DFT results

According to rev-vdW-DF2, MoOI2* dissociation to MoI2* + O* over the hexagonal MoSi2(10-11) surface with Si termination (remark: this method puts whole depositions too far uphill) has a ΔE of reaction with adsorbates at infinite separation of 0.31 eV.
According to r²SCAN+rVV10//rev-vdW-DF2, the reaction MoOBr* → MoO* + Br* on Mo(321) (remark: this method puts whole depositions too far uphill) has a ΔE of reaction with adsorbates at infinite separation of -0.39 eV.
At the r²SCAN+rVV10//rev-vdW-DF2 level, the elementary step CH3C(O)O* + * → CH2C(O)O* + H* on Ni(111) (remark: not checked against measurements) shows a ΔE of reaction with adsorbates at infinite separation of 0.45 eV.
According to optB88-vdW//rev-vdW-DF2, cyclo[CH(SiH)CHCHCHCH]* -> cyclo[CH(Si)CHCHCHCH]* + H* on Si-terminated Mo3Si(110) (remark: not checked against measurements) has a ΔE of reaction with adsorbates at infinite separation of 0.28 eV.
At the rev-vdW-DF2//r²SCAN+rVV10 level, the reaction Si-H* + Mo(NMe2)4 → Si-NMe2* + MoH(NMe2)3 (Mo(NMe2)4 = tetrakis(dimethylamido)molybdenum) on Si(100)-(2×1), with one H on each dimer atom (1.18 nm² cell) (remark: not checked against measurements) shows an overall reaction energy, separated reactants to separated products of 0.36 eV.
According to r²SCAN+rVV10, the reaction [C5H7O2]* + Ru(PhEt)(Et-chd) → [C5H7O2]Ru(PhEt)* + Et-chd (Ru(PhEt)(Et-chd) = (1-ethyl-1,4-cyclohexadiene)(ethylbenzene)ruthenium) at a full inhibitor layer of acetylacetone (enol) (bound by Hacac + NH2* → C5H7O2* + NH3; 3.4 per nm²) on a-Si3N4 with 4.3 NH2/nm² and 4.3 NH/nm² (simulation cell cross-section 1.16 nm²) (remark: not checked against measurements; its edge-sharing tetrahedra may be unusually reactive; one patch of a glass that a learned potential made; the slab has a lower form) has an overall reaction energy, separated reactants to separated products of 2.16 eV.
According to r²SCAN+rVV10, the reaction Ru(tmm)(CO)3 → Ru(tmm)(CO)2* + CO (Ru(tmm)(CO)3 = tricarbonyl(trimethylenemethane)ruthenium) at a full inhibitor layer of pyridine (bound by pyridine + H* → C5H6N*; 1.4 per nm²) on amorphous TiO2 with 4.1 OH/nm² (simulation cell cross-section 1.46 nm²) (remark: not checked against measurements; one patch of a glass that a learned potential made; the reference layer relaxed to a lower form) has a reaction energy with the products still adsorbed, referenced to the separated reactants of 0.42 eV.
At the RPBE//rev-vdW-DF2 level, the dissociation of adsorbed CH3Cl into adsorbed CH3 and Cl on the N/Ti-terminated TiN(100) surface (remark: not checked against measurements) shows a ΔE of reaction with adsorbates at infinite separation of -1.55 eV.
According to rev-vdW-DF2, the elementary step PFO* + * → PO* + F* on Ru(0001) (remark: not checked against measurements) has a ΔE of reaction with adsorbates at infinite separation of 0.20 eV.
According to RPBE//r²SCAN+rVV10, the etch step (*O)3Si(OH) + HF(g) + HF(g) → (*O)2SiF(OH) + *OH + HF(g) (HF breaking the Si-O back bond, with a second HF as the proton's relay) on a-SiO2 (1.4 free OH nm⁻²) (reaction site: Si, initial bonds to O: 1.62, 1.63, 1.65 and 1.66 Å, bond broken: 1.66 Å, cell area: 1.45 nm²) (remark: not checked against measurements; one patch of a glass that a learned potential made; one site of one small amorphous model; the surface is metastable, as it has a lower form) has an overall reaction energy (isolated reactants to isolated products) of -1.40 eV, a reaction energy from separated reactants to adsorbed products of -1.60 eV and a desorption energy of the gas-phase product of 0.20 eV.
At the optB88-vdW//rev-vdW-DF2 level, dissociation of adsorbed CuO(acac) into adsorbed CuO and adsorbed acetylacetonate on the (111) surface of Cu (acac: acetylacetonate) (remark: this method puts whole depositions too far uphill) shows a ΔE of reaction with adsorbates at infinite separation of 0.86 eV.
At the optB88-vdW//rev-vdW-DF2 level, *Ta(CH3) → *Ta(CH2) + *H on Al3Ta(110) (Al-terminated) (remark: this method puts whole depositions too far uphill) shows a ΔE of reaction with adsorbates at infinite separation of 0.36 eV.
At the RPBE//r²SCAN+rVV10 level, the reaction SiHMe3 → SiMe3* + H* (dissociative adsorption) on pristine Ir(111) surface (periodic surface cell, 1.02 nm²) (remark: not checked against measurements) shows a ΔE_rxn from the separated reactants to the product of -0.40 eV and a reaction energy at the most stable site found, from separated reactants to product of -0.46 eV.
According to HSE06-D3(BJ)//r²SCAN+rVV10, the reaction [C4H9S]* + Ru(tmm)(CO)3 → [C4H9S]Ru(tmm)(CO)2* + CO (Ru(tmm)(CO)3 = tricarbonyl(trimethylenemethane)ruthenium) at a full inhibitor layer of butanethiol (bound by BuSH + OH* → C4H9S* + H2O; 5.2 per nm²) on amorphous InGaZnO4 with 6.9 OH per nm² (1.16 nm² cell) (remark: not checked against measurements; one patch of a glass that a learned potential made; the slab has a lower form) has a reaction energy with the products still adsorbed, referenced to the separated reactants of 2.54 eV and an overall reaction energy, separated reactants to separated products of 2.18 eV.
At the r²SCAN+rVV10 level, the reaction [C2H3O2]* + Mo(C6H6)2 → [C2H3O2]Mo(C6H6)* + C6H6 at a full inhibitor layer of acetic acid (bound by AcOH → C2H3O2* + ½ H2; 7.4 per nm²) on bare W(110) (1.48 nm² cell) (remark: not checked against measurements; a structure isn't fully relaxed) shows a reaction energy with the products still adsorbed, referenced to the separated reactants of 0.90 eV and an overall reaction energy, separated reactants to separated products of 1.28 eV.
According to optB88-vdW//rev-vdW-DF2, the reaction SiHN(C(CH3)(NCH3))(CH3)* → Me-amd* + SiH* on Sc/Si-terminated ScSi(010) (axes c < a < b) (Me-amd: N,N'-dimethylacetamidinate) (remark: not checked against measurements; the program warned about an electronic state) has a ΔE of reaction with adsorbates at infinite separation of -1.13 eV.